DFT results

bare TiN(100), reaction [C8H17S]* + Ru(EtCp)2 → EtCp* + [C8H17S]Ru(EtCp) (Ru(EtCp)2 = bis(ethylcyclopentadienyl)ruthenium) at a full inhibitor layer of 1-octanethiol (bound by OctSH → C8H17S* + ½ H2; 5.6 per nm²), less one molecule per cell,, 1.78 nm² cell
functional: rev-vdW-DF2//r2SCAN+rVV10
remark: not checked against measurements; from a constrained structure, not a true saddle; the reference layer relaxed to a lower form
transition-state energy (relative to the separated reactants): 7.76 eV
activation barrier (from the adsorbed state): 8.28 eV

amorphous WO$_3$ with 4.1 OH/nm² (model of the native oxide on W), reaction O-H* + MoO2Cl2 → O-MoO2Cl* + HCl at a full inhibitor layer of 3-hexyne (bound by hexyne + H* → C6H11*; 2.7 per nm²), less one molecule per cell,, 1.46 nm² cell
functional: rev-vdW-DF2//r2SCAN+rVV10
remark: not checked against measurements; one patch of a glass that a learned potential made; the top may be a constrained point on the way into the layer
transition-state energy (relative to the separated reactants): 0.05 eV
activation barrier (from the adsorbed state): 0.50 eV
shift of the transition-state energy by the inhibitor (inhibited less uninhibited surface, each at its best site): 0.16 eV

bare (0001) face of cobalt, reaction CoCp(CO)2 → Co(C5H5)(CO)* + CO* (CoCp(CO)2 = dicarbonyl(cyclopentadienyl)cobalt) at a full inhibitor layer of acetylacetone (enol) (bound by Hacac → C5H7O2* + ½ H2; 2.7 per nm²), less one molecule per cell,, 1.47 nm² cell
functional: optB88-vdW//r2SCAN+rVV10
remark: not checked against measurements; from a constrained structure, not a true saddle
transition-state energy (relative to the separated reactants): -1.74 eV
activation barrier (from the adsorbed state): 0.36 eV
shift of the transition-state energy by the inhibitor (inhibited less uninhibited surface, each at its best site): 0.59 eV

bare Cu(111), reaction TiBr4 → TiBr3* + Br* at a full inhibitor layer of butanethiol (bound by BuSH → C4H9S* + ½ H2; 6.1 per nm²), 1.48 nm² cell
functional: r2SCAN+rVV10
remark: not checked against measurements; an inhibitor lifts off the surface, over an unknown barrier; includes a rearrangement of the surface; the inhibitors move aside, over an unknown barrier; the top may be a constrained point on the way into the layer
transition-state energy (relative to the separated reactants): 1.34 eV
shift of the transition-state energy by the inhibitor (inhibited less uninhibited surface, each at its best site): 3.18 eV

Si$_{0.5}$Ge$_{0.5}$(100) with OH on each dimer's Si and H on its Ge, on alternate sides of the row, reaction O-[C3H9Si]* + MoO2Cl2 → O-MoOCl2(O[C3H9Si])* at a full inhibitor layer of (dimethylamino)trimethylsilane (bound by SiMe3(NMe2) + H* → SiC3H9* + C2H7N; 3.3 per nm²), less one molecule per cell,, 1.22 nm² cell
functional: r2SCAN+rVV10
remark: not checked against measurements; one random arrangement of the alloy
transition-state energy (relative to the separated reactants): 0.90 eV
activation barrier (from the adsorbed state): 1.74 eV
reaction energy (from the separated reactants to the adsorbed products): -0.35 eV

bare Ru(0001), reaction [C6H17N2Si]* + Ru(acac)3 → acac* + [C6H17N2Si]Ru(acac)2* (Ru(acac)3 = tris(acetylacetonato)ruthenium) at a full inhibitor layer of bis(dimethylamino)dimethylsilane (bound by SiMe2(NMe2)2 → SiC6H17N2* + ½ H2; 1.9 per nm²), 1.57 nm² cell
functional: r2SCAN+rVV10
remark: not checked against measurements; from a constrained structure, not a true saddle
transition-state energy (relative to the separated reactants): 2.18 eV
activation barrier (from the adsorbed state): 3.26 eV

w-CoO(0001) with a bridging OH density of 5.7 × 10¹⁴ cm⁻² (Co native oxide model), reaction O-H* + Ru(tmm)(CO)3 → O-Ru(CO)3(tmm·H)* (Ru(tmm)(CO)3 = tricarbonyl(trimethylenemethane)ruthenium) at a full inhibitor layer of butylphosphonic acid (bound by BuPO3H2 → PC4H10O3* + H*; 2.8 per nm²), less one molecule per cell,, 1.40 nm² cell
functional: HSE06-D3(BJ)//r2SCAN+rVV10
remark: not checked against measurements; the reference layer relaxed to a lower form
transition-state energy (relative to the separated reactants): 0.84 eV
activation barrier (from the adsorbed state): 1.82 eV
shift of the transition-state energy by the inhibitor (inhibited less uninhibited surface, each at its best site): 0.47 eV
reaction energy (from the separated reactants to the adsorbed products): -0.34 eV

amorphous HfO2 with 6.7 OH per nm², reaction O-[C3H9Si]* + InCp → O-In* + [C3H9Si]C5H5 (InCp = (cyclopentadienyl)indium) at a full inhibitor layer of (dimethylamino)trimethylsilane (bound by SiMe3(NMe2) + H* → SiC3H9* + C2H7N; 2.5 per nm²), 1.19 nm² cell
functional: HSE06-D3(BJ)//r2SCAN+rVV10
remark: not checked against measurements; a higher saddle may lie on the way; from a constrained structure, not a true saddle; one patch of a glass that a learned potential made
transition-state energy (relative to the separated reactants): 2.08 eV
activation barrier (from the adsorbed state): 2.83 eV

methylated amorphous SiO2 (a model of SiOCH), with 2.8 Si-CH3 and 1.4 OH per nm², reaction O-[C3H9Si]* + TiI4 → O-TiI3* + [C3H9Si]I at a full inhibitor layer of (dimethylamino)trimethylsilane (bound by SiMe3(NMe2) + H* → SiC3H9* + C2H7N; 0.7 per nm²), 1.45 nm² cell
functional: r2SCAN+rVV10
remark: not checked against measurements; one patch of a glass that a learned potential made; the slab may have a lower form
transition-state energy (relative to the separated reactants): 1.61 eV
activation barrier (from the adsorbed state): 2.21 eV
reaction energy (from the separated reactants to the adsorbed products): -0.46 eV
reaction energy (from the separated reactants to the separated products): -0.03 eV

bare (111) face of platinum, reaction Hf(NMe2)4 → C8H23HfN4* + H* (by C-H scission; Hf(NMe2)4 = tetrakis(dimethylamido)hafnium) at a full inhibitor layer of acetic acid (bound by AcOH → C2H3O2* + ½ H2; 7.2 per nm²), less one molecule per cell,, 1.67 nm² cell
functional: optB88-vdW//r2SCAN+rVV10
remark: not checked against measurements; from a constrained structure, not a true saddle
transition-state energy (relative to the separated reactants): 0.07 eV
activation barrier (from the adsorbed state): 1.61 eV
shift of the transition-state energy by the inhibitor (inhibited less uninhibited surface, each at its best site): 2.98 eV

bare (110) face of tungsten, reaction [C4H7O]* + Mo(cht)(CO)3 → [C4H7O]Mo(cht)(CO)2* + CO (Mo(cht)(CO)3 = tricarbonyl(cycloheptatriene)molybdenum) at a full inhibitor layer of butanal (bound by butanal → C4H7O* + ½ H2; 4.0 per nm²), less one molecule per cell,, 1.48 nm² cell
functional: optB88-vdW//r2SCAN+rVV10
remark: not checked against measurements; a spectator ligand has slipped on or left its metal; an unconfirmed saddle
transition-state energy (relative to the separated reactants): -0.72 eV
activation barrier (from the adsorbed state): 1.79 eV

Mo(110) + (2×1)-O(3-fold hollow) at θ = 1/2, reaction Ru(EtCp)2 → C14H17Ru* + H* (by C-H scission, on the surface's metal atoms; Ru(EtCp)2 = bis(ethylcyclopentadienyl)ruthenium) at a full inhibitor layer of (dimethylamino)trimethylsilane (bound by SiMe3(NMe2) → SiC3H9* + C2H6N*; 1.1 per nm²), less one molecule per cell,, 1.82 nm² cell
functional: optB88-vdW//r2SCAN+rVV10
remark: not checked against measurements
transition-state energy (relative to the separated reactants): -0.32 eV
activation barrier (from the adsorbed state): 0.98 eV
shift of the transition-state energy by the inhibitor (inhibited less uninhibited surface, each at its best site): 0.07 eV
reaction energy (from the separated reactants to the adsorbed products): -1.07 eV

amorphous Al2O3 with 7.2 OH per nm², carrying the product of O-H* + RuCp2 → O-Ru(C5H5)* + CpH, reaction Ru(C5H5)* + H2 → RuH(C5H5)* + H* (with that H on an atom that held the fragment), 1.11 nm² cell
functional: HSE06-D3(BJ)//r2SCAN+rVV10
remark: not checked against measurements; one patch of a glass that a learned potential made; the slab has a lower form
transition-state energy (relative to the separated reactants): 0.82 eV
reaction energy (from the separated reactants to the adsorbed products): 0.03 eV

hydroxylated monoclinic ZrO$_2$ ($\bar{1}$11) surface with a bridging OH density of 4.5 nm⁻², reaction O-H* + Zr(NMe2)4 → O-Zr(NMe2)3* + HNMe2 (Zr(NMe2)4 = tetrakis(dimethylamido)zirconium) at a full inhibitor layer of aniline (bound by aniline + OH* → C6H6N* + H2O; 2.3 per nm²), less one molecule per cell,, 1.33 nm² cell
functional: optB88-vdW//r2SCAN+rVV10
remark: not checked against measurements; other bonds change too
transition-state energy (relative to the separated reactants): -2.12 eV
activation barrier (from the adsorbed state): -0.04 eV
shift of the transition-state energy by the inhibitor (inhibited less uninhibited surface, each at its best site): 0.22 eV
reaction energy (from the separated reactants to the adsorbed products): -2.32 eV
reaction energy (from the separated reactants to the separated products): -2.31 eV

clean c-TaN(100), distorted, reaction Hf(NMe2)4 → C8H23HfN4* + H* (by C-H scission, with the H going to the surface's N; Hf(NMe2)4 = tetrakis(dimethylamido)hafnium), 1.54 nm² cell
functional: optB88-vdW//r2SCAN+rVV10
remark: r2SCAN+rVV10 missed its lab check on barriers; its electronic state is in doubt; the ideal slab's distortion is peculiar to this cell
transition-state energy (relative to the separated reactants): -2.38 eV

NH$_2$/NH-terminated amorphous Si$_3$N$_4$ (4.3 NH$_2$/nm², 4.3 NH/nm²), reaction Mo(CO)6 → MoC6O6(NH2)* (in which the surface's Si-N bond parts, with what it took from the surface in brackets) at a full inhibitor layer of octylphosphonic acid (bound by OctPO3H2 + NH2* → PC8H18O3* + NH3; 4.3 per nm²), less one molecule per cell,, 1.16 nm² cell
functional: r2SCAN+rVV10
remark: not checked against measurements; from a constrained structure, not a true saddle; its edge-sharing tetrahedra may be unusually reactive; one patch of a glass that a learned potential made; the reference layer relaxed to a lower form; the slab has a lower form
transition-state energy (relative to the separated reactants): 3.87 eV
activation barrier (from the adsorbed state): 4.36 eV
shift of the transition-state energy by the inhibitor (inhibited less uninhibited surface, each at its best site): 2.87 eV

H-passivated Si(110) with a single H bonded to every outermost Si atom, reaction MoOCl4 → MoOCl3* + Cl* (opening one of the surface's Si-Si bonds), 1.25 nm² cell
functional: r2SCAN+rVV10
remark: this method missed its lab check on barriers; a higher saddle may lie on the way; a spin crossing wasn't calculated; an approximate top, which may be no true saddle; its electronic state is in doubt
transition-state energy (relative to the separated reactants): 1.06 eV

bare NiSi(010) slab cut from the Pnma cell with b as its shortest edge, reaction [C4H9S]* + MoO2Cl2 → Cl* + [C4H9S]MoO2Cl at a full inhibitor layer of butanethiol (bound by BuSH → C4H9S* + H*; 4.4 per nm²), 1.13 nm² cell
functional: r2SCAN+rVV10
remark: not checked against measurements; from a constrained structure, not a true saddle; the products lie above the transition state; the slab has a lower form; the top is only an upper limit; the top may be a constrained point on the way into the layer
transition-state energy (relative to the separated reactants): -0.32 eV

(0001) face of 4H-SiC with a single OH on every outermost silicon, reaction Mo(PhEt)2 → Mo(PhEt)* + PhEt (Mo(PhEt)2 = bis(ethylbenzene)molybdenum), 0.98 nm² cell
functional: rev-vdW-DF2//r2SCAN+rVV10
remark: r2SCAN+rVV10 missed its lab check on barriers; a lower path may exist; crowded by its periodic images; on the hexagonally stacked one of this polytype's two terraces; the path was followed in a higher electronic state; the saddle covers only part of the step; the saddle may be that of another motion
transition-state energy (relative to the separated reactants): 1.55 eV

native oxide of molybdenum, modeled as amorphous MoO$_3$ with 4.1 OH per nm², reaction Mo(C6H6)2 → Mo(C6H6)* + C6H6, 1.46 nm² cell
functional: rev-vdW-DF2//r2SCAN+rVV10
remark: r2SCAN+rVV10 missed its lab check on barriers; a higher saddle may lie on the way; a lower path may exist; a structure isn't fully relaxed; from a constrained structure, not a true saddle; its electronic state is in doubt; one patch of a glass that a learned potential made; other bonds change too; the path was followed in a higher electronic state
transition-state energy (relative to the separated reactants): -1.03 eV

unpassivated (111)-oriented CoSi$_2$ with a terminal Si-Co-Si trilayer, reaction MoCl5 → MoCl4* + Cl* at a full inhibitor layer of (dimethylamino)trimethylsilane (bound by SiMe3(NMe2) → SiC5H14N* + H*; 2.7 per nm²), 1.10 nm² cell
functional: optB88-vdW//r2SCAN+rVV10
remark: not checked against measurements; includes a rearrangement of the surface; other bonds change too; the inhibitors move aside, over an unknown barrier; the top may be a constrained point on the way into the layer
transition-state energy (relative to the separated reactants): -0.62 eV
shift of the transition-state energy by the inhibitor (inhibited less uninhibited surface, each at its best site): 1.67 eV

Cu2O(100) with 5.6 bridging OH per nm² (a model of copper's native oxide), carrying the product of O-H* + Ru(dmpd)2 → O-Ru(dmpd)* + Hdmpd, reaction Ru(dmpd)* + H2 → RuH(dmpd)* + H* (with that H on an atom that held the fragment), 1.43 nm² cell
functional: r2SCAN+rVV10
remark: not checked against measurements; a higher saddle may lie on the way; an unconfirmed saddle; the precursor's own reaction is doubtful; the reference surface relaxed to a lower form
transition-state energy (relative to the separated reactants): 0.71 eV

bare NiAl(110), reaction Ru(tmm)(CO)3 → Ru(tmm)(CO)2* + CO* (Ru(tmm)(CO)3 = tricarbonyl(trimethylenemethane)ruthenium), 0.92 nm² cell
functional: r2SCAN+rVV10
remark: this method missed its lab check on barriers; a higher saddle may lie on the way; a lower path may exist
transition-state energy (relative to the separated reactants): -0.85 eV

bare C54-TiSi$_2$(001) slab, reaction C2H3O2* + H2O → AcOH + OH* at a full inhibitor layer of acetic acid (bound by AcOH → C2H3O2* + H*; 3.2 per nm²), 1.57 nm² cell
functional: RPBE//r2SCAN+rVV10
remark: r2SCAN+rVV10 missed its lab check on layers' densities and losses; the slab has a lower form
transition-state energy (relative to the separated reactants): 0.36 eV
reaction energy (from the separated reactants to the adsorbed products): 0.18 eV
reaction energy (from the separated reactants to the separated products): 0.61 eV
desorption energy of the gaseous product: 0.43 eV